First-principles data

DFT (r2SCAN) run on LaCeCu2O2S2 in P4mm finished: cohesive energy = 5.65 eV/atom, density = 6.25 g/cm³
DFT (r2SCAN) run on La6AgGa in I4/mmm, #139 finished: cohesive energy = 3.91 eV/atom, states at Fermi level = 0.82 per eV per atom, unenhanced Sommerfeld coefficient = 15.36 mJ/(mol K²), density = 6.34 g/cm³
DFT (r2SCAN) run on La3Ni2O7 in Cmcm finished: cohesive energy = 6.19 eV/atom
DFT (r2SCAN) run on Ba5Sr2 in C2/m, #12 finished: cohesive energy = 2.00 eV/atom, states at Fermi level = 0.92 per eV per atom, unenhanced Sommerfeld coefficient = 15.12 mJ/(mol K²), density = 3.25 g/cm³
r²SCAN+rVV10 run on Sr2As in I4/mmm, #139 finished: cohesive energy = 3.40 eV/atom
DFT (r2SCAN) run on Rb2TlNp2O7 in C2, #5 finished: cohesive energy = 5.31 eV/atom, density = 7.52 g/cm³
r²SCAN+rVV10 run on Rb3U2S7 in C2/m, #12 finished: cohesive energy = 4.53 eV/atom, density = 4.66 g/cm³
DFT (r2SCAN) run on Ca3Ni6Sn2 in Im-3m, #229 finished: cohesive energy = 3.94 eV/atom, states at Fermi level = 0.70 per eV per atom, unenhanced Sommerfeld coefficient = 18.0 mJ/(mol K²), density = 6.16 g/cm³, formation energy with spin-orbit coupling = -0.239 eV/atom
DFT (r2SCAN) run on LaCu2PuO2Se2 in P4mm, #99 finished: cohesive energy = 5.31 eV/atom, density = 8.23 g/cm³
DFT (r2SCAN) run on Rb2KNp2O7 in P2_1, #4 finished: cohesive energy = 5.39 eV/atom, density = 6.31 g/cm³
r²SCAN+rVV10 run on Na2PaGeSe4 in P2/m, #10 finished: cohesive energy = 4.20 eV/atom, density = 5.47 g/cm³
DFT (r2SCAN) run on Li2V2SeS3 in P3m1, #156 finished: cohesive energy = 4.26 eV/atom, density = 3.86 g/cm³
r²SCAN+rVV10 run on Rb2LiNpCl6 in C2/m, #12 finished: cohesive energy = 3.96 eV/atom, density = 3.70 g/cm³
DFT (r2SCAN) run on Ba3Sr2Pt in Immm, #71 finished: cohesive energy = 2.93 eV/atom, states at Fermi level = 0.71 per eV per atom, unenhanced Sommerfeld coefficient = 10.02 mJ/(mol K²), density = 4.05 g/cm³
DFT (r2SCAN) run on Ba2PtAl2 in R-3m, #166 finished: cohesive energy = 4.05 eV/atom, states at Fermi level = 0.59 per eV per atom, unenhanced Sommerfeld coefficient = 7.00 mJ/(mol K²), formation energy with spin-orbit coupling = -0.656 eV/atom
r²SCAN+rVV10 run on RbNiP in P2_1/m, #11 finished: cohesive energy = 3.58 eV/atom, states at Fermi level = 0.61 per eV per atom, unenhanced Sommerfeld coefficient = 4.29 mJ/(mol K²), density = 3.53 g/cm³